First-principles data

[SG4] Ni5AgSe in P4/mmm: volume = 12.5 Å³/atom
[DFT (r2SCAN)] Sc4PtNi2Sn in R-3m, No. 166: density of states within about 0.2 eV of the Fermi level = 0.652 states/eV per atom, shear modulus (Hill average) = 30.63 GPa, Young's modulus (Hill average) = 84.22 GPa, elastic constant C11 = 152.5 GPa, elastic constant C12 = 104.3 GPa, elastic constant C13 = 80.69 GPa